DFT results

Within transition-state theory with Eckart tunneling on PBE0-D3(BJ)//ωB97X-D3(BJ), the gas-phase reaction MoH2Cp2 + SiH(OSiH3)3 → MoH(Si(OSiH3)3)Cp2 + H2 (second reactant: a molecular model of a hydride; surface modeled: silica) (remark: not checked against measurements) is found to have a log₁₀ of the second-order rate constant (cm³ molecule⁻¹ s⁻¹) in the infinite-pressure limit at 100 °C of -38.8, a log₁₀ of the second-order rate constant (cm³ molecule⁻¹ s⁻¹) in the infinite-pressure limit at 200 °C of -33.7, a log₁₀ of the second-order rate constant (cm³ molecule⁻¹ s⁻¹) in the infinite-pressure limit at 300 °C of -30.4 and a log₁₀ of the second-order rate constant (cm³ molecule⁻¹ s⁻¹) in the infinite-pressure limit at 400 °C of -27.9. the gas-phase reaction SiClF₂CH₃ + HF → SiClF₃ + CH₄ was studied in transition-state theory with Eckart tunneling on r2SCAN-D4//ωB97X-D3(BJ) (remark: the same calculation in ωB97M-V missed its lab check on rates), where its log₁₀ of the second-order rate constant (cm³ molecule⁻¹ s⁻¹) in the infinite-pressure limit at 100 °C equals -31.9, its log₁₀ of the second-order rate constant (cm³ molecule⁻¹ s⁻¹) in the infinite-pressure limit at 200 °C equals -28.1, its log₁₀ of the second-order rate constant (cm³ molecule⁻¹ s⁻¹) in the infinite-pressure limit at 300 °C equals -25.5 and its log₁₀ of the second-order rate constant (cm³ molecule⁻¹ s⁻¹) in the infinite-pressure limit at 400 °C equals -23.7. Within transition-state theory with Eckart tunneling on r2SCAN-D4//ωB97X-D3(BJ) (ωB97X-V for some structures), the gas-phase reaction WH₂(O)Cl₂ + H₂ → WH₃(O)Cl + HCl (remark: the same calculation in ωB97M-V missed its lab check on rates) is found to have a log₁₀ of the second-order rate constant (cm³ molecule⁻¹ s⁻¹) in the infinite-pressure limit at 100 °C of -26.6, a log₁₀ of the second-order rate constant (cm³ molecule⁻¹ s⁻¹) in the infinite-pressure limit at 200 °C of -23.5, a log₁₀ of the second-order rate constant (cm³ molecule⁻¹ s⁻¹) in the infinite-pressure limit at 300 °C of -21.5 and a log₁₀ of the second-order rate constant (cm³ molecule⁻¹ s⁻¹) in the infinite-pressure limit at 400 °C of -20.1. the gas-phase reaction GeH₃F + HF → GeH₂F₂ + H₂ was studied in transition-state theory with Eckart tunneling on PBE0-D3(BJ)//ωB97X-D3(BJ) (remark: the same calculation in ωB97M-V missed its lab check on rates), where its log₁₀ of the second-order rate constant (cm³ molecule⁻¹ s⁻¹) in the infinite-pressure limit at 100 °C equals -29.4, its log₁₀ of the second-order rate constant (cm³ molecule⁻¹ s⁻¹) in the infinite-pressure limit at 200 °C equals -25.8, its log₁₀ of the second-order rate constant (cm³ molecule⁻¹ s⁻¹) in the infinite-pressure limit at 300 °C equals -23.5 and its log₁₀ of the second-order rate constant (cm³ molecule⁻¹ s⁻¹) in the infinite-pressure limit at 400 °C equals -21.8. the gas-phase ligand exchange Cu(dmap)2 + Zn(C2H5)2 → Cu(C2H5)(dmap) + Zn(C2H5)(dmap) (dmap: 1-dimethylamino-2-propoxide) was studied in transition-state theory with Eckart tunneling on r2SCAN-D4//ωB97X-D3(BJ) (remark: not checked against measurements; overstated, as the saddle lies below the reactants), where its log₁₀ of the second-order rate constant (cm³ molecule⁻¹ s⁻¹) in the infinite-pressure limit at 100 °C equals -14.8, its log₁₀ of the second-order rate constant (cm³ molecule⁻¹ s⁻¹) in the infinite-pressure limit at 200 °C equals -14.3, its log₁₀ of the second-order rate constant (cm³ molecule⁻¹ s⁻¹) in the infinite-pressure limit at 300 °C equals -14.6 and its log₁₀ of the second-order rate constant (cm³ molecule⁻¹ s⁻¹) in the infinite-pressure limit at 400 °C equals -14.8. the oxidative addition reaction Rh(CH₂CHCH₂)(CO)₂ + SiH₄ → RhH(CH₂CHCH₂)(SiH₃)(CO)₂ in the gas phase was studied in transition-state theory with Eckart tunneling on PW6B95-D3(BJ)//ωB97X-D3(BJ) (remark: the same calculation in ωB97M-V missed its lab check on rates; a lower saddle may exist; part of the path wasn't followed, so the barrier may be higher; may be far slower at low pressure), where its log₁₀ of the second-order rate constant (cm³ molecule⁻¹ s⁻¹) in the infinite-pressure limit at 100 °C equals -16.3, its log₁₀ of the second-order rate constant (cm³ molecule⁻¹ s⁻¹) in the infinite-pressure limit at 200 °C equals -15.7, its log₁₀ of the second-order rate constant (cm³ molecule⁻¹ s⁻¹) in the infinite-pressure limit at 300 °C equals -15.3 and its log₁₀ of the second-order rate constant (cm³ molecule⁻¹ s⁻¹) in the infinite-pressure limit at 400 °C equals -15.0. the gas-phase reaction WO(CH₃O)₃Cl + CH₃OH → WO(CH₃O)₄ + HCl was studied in transition-state theory with Eckart tunneling on r2SCAN-D4//ωB97X-D3(BJ) (remark: the same calculation in ωB97M-V missed its lab check on rates), where its log₁₀ of the second-order rate constant (cm³ molecule⁻¹ s⁻¹) in the infinite-pressure limit at 100 °C equals -14.2, its log₁₀ of the second-order rate constant (cm³ molecule⁻¹ s⁻¹) in the infinite-pressure limit at 200 °C equals -14.2, its log₁₀ of the second-order rate constant (cm³ molecule⁻¹ s⁻¹) in the infinite-pressure limit at 300 °C equals -14.3 and its log₁₀ of the second-order rate constant (cm³ molecule⁻¹ s⁻¹) in the infinite-pressure limit at 400 °C equals -14.3. the gas-phase insertion MoHCp(CO)3 + SiF2 → Mo(SiHF2)Cp(CO)3 was studied in transition-state theory with Eckart tunneling on PW6B95-D3(BJ)//ωB97X-D3(BJ) (remark: the same calculation in ωB97M-V missed its lab check on rates; part of the path wasn't followed, so the barrier may be higher; may be far slower at low pressure), where its log₁₀ of the second-order rate constant (cm³ molecule⁻¹ s⁻¹) in the infinite-pressure limit at 100 °C equals -26.2, its log₁₀ of the second-order rate constant (cm³ molecule⁻¹ s⁻¹) in the infinite-pressure limit at 200 °C equals -23.7, its log₁₀ of the second-order rate constant (cm³ molecule⁻¹ s⁻¹) in the infinite-pressure limit at 300 °C equals -22.1 and its log₁₀ of the second-order rate constant (cm³ molecule⁻¹ s⁻¹) in the infinite-pressure limit at 400 °C equals -20.9. Within transition-state theory with Eckart tunneling on ωB97M-V//ωB97X-D3(BJ), the reaction Pt(CH₃)₂(CO)₂(g) + SiH₃N(CH₃)₂(g) → Pt(N(CH₃)₂)(CH₃)(CO)₂(g) + SiH₃CH₃(g) (ligand exchange) (remark: not checked against measurements) is found to have a log₁₀ of the second-order rate constant (cm³ molecule⁻¹ s⁻¹) in the infinite-pressure limit at 100 °C of -43.6, a log₁₀ of the second-order rate constant (cm³ molecule⁻¹ s⁻¹) in the infinite-pressure limit at 200 °C of -38.0, a log₁₀ of the second-order rate constant (cm³ molecule⁻¹ s⁻¹) in the infinite-pressure limit at 300 °C of -34.4 and a log₁₀ of the second-order rate constant (cm³ molecule⁻¹ s⁻¹) in the infinite-pressure limit at 400 °C of -31.7. Within transition-state theory with Eckart tunneling on PBE0-D3(BJ)//ωB97X-D3(BJ), the homogeneous gas reaction Nb(CH₃)₃Cl₂ + Cl → Nb(CH₂)(CH₃)₂Cl₂ + HCl (abstraction by Cl) (remark: not checked against measurements) is found to have a log₁₀ of the second-order rate constant (cm³ molecule⁻¹ s⁻¹) in the infinite-pressure limit at 100 °C of -9.4, a log₁₀ of the second-order rate constant (cm³ molecule⁻¹ s⁻¹) in the infinite-pressure limit at 200 °C of -9.4, a log₁₀ of the second-order rate constant (cm³ molecule⁻¹ s⁻¹) in the infinite-pressure limit at 300 °C of -9.4 and a log₁₀ of the second-order rate constant (cm³ molecule⁻¹ s⁻¹) in the infinite-pressure limit at 400 °C of -9.4. Within transition-state theory with Eckart tunneling on ωB97M-V//ωB97X-D3(BJ), the gas-phase ligand exchange WO2(CH3)Cl + Al(CH3)3 → WO2(CH3)2 + Al(CH3)2Cl (remark: not checked against measurements; overstated, as the saddle lies below the reactants; the pair may be trapped as a complex) is found to have a log₁₀ of the second-order rate constant (cm³ molecule⁻¹ s⁻¹) in the infinite-pressure limit at 100 °C of -9.6, a log₁₀ of the second-order rate constant (cm³ molecule⁻¹ s⁻¹) in the infinite-pressure limit at 200 °C of -10.4, a log₁₀ of the second-order rate constant (cm³ molecule⁻¹ s⁻¹) in the infinite-pressure limit at 300 °C of -11.3 and a log₁₀ of the second-order rate constant (cm³ molecule⁻¹ s⁻¹) in the infinite-pressure limit at 400 °C of -11.9. the gas-phase reaction SiH(CH₃)₃ + CH₃CH₂OH → Si(CH₃)₃(OCH₂CH₃) + H₂ was studied in transition-state theory with Eckart tunneling on PW6B95-D3(BJ)//ωB97X-D3(BJ) (remark: the same calculation in ωB97M-V missed its lab check on rates), where its log₁₀ of the second-order rate constant (cm³ molecule⁻¹ s⁻¹) in the infinite-pressure limit at 100 °C equals -34.3, its log₁₀ of the second-order rate constant (cm³ molecule⁻¹ s⁻¹) in the infinite-pressure limit at 200 °C equals -30.2, its log₁₀ of the second-order rate constant (cm³ molecule⁻¹ s⁻¹) in the infinite-pressure limit at 300 °C equals -27.5 and its log₁₀ of the second-order rate constant (cm³ molecule⁻¹ s⁻¹) in the infinite-pressure limit at 400 °C equals -25.5.